DFT results

BAlAsSb (R3m); PBE+D3; mean electron effective mass: 0.33 electron masses
HfGeSiN4 (Cm); DFT-PBE; volume: 11.4 Å³ per atom
CuRbTe (P4/nmm), biaxially strained by +1% in the (001) plane; GW (G0W0 from PBE); calculated band gap: 0.73 eV
hafnium germanate (P-42_1m), biaxially strained by +2.4% in the (001) plane; DFT-PBEsol; static dielectric constant: 26.7
Ca3CTe (Pm-3m); RPBE (remark: doubtful); shear modulus (Hill average): 38.14 GPa; Young's modulus (Hill average): 88.90 GPa; elastic constant C11: 97.55 GPa; elastic constant C12: 17.62 GPa; elastic constant C44: 36.98 GPa; Poisson's ratio (Hill average): 0.165
HfZrO4 (I41/a), +3% shear strain between [110] and [001]; DFT-PBE; energy relative to the unstrained cell: 0.440 meV/atom; shear stress: 0.392 GPa
ordered BaAgP0.5As0.5 (P-6m2); DFT-PBEsol; shear modulus (Hill average): 34.19 GPa; Young's modulus (Hill average): 85.15 GPa; elastic constant C11: 121.1 GPa; elastic constant C12: 39.08 GPa; elastic constant C13: 31.57 GPa; elastic constant C33: 72.43 GPa
aluminum antimonide, uniaxial strain ε = -1.6% along [110]; r2SCAN+rVV10; energy relative to the unstrained cell: 2.061 meV/atom; uniaxial stress, positive in tension: -1.401 GPa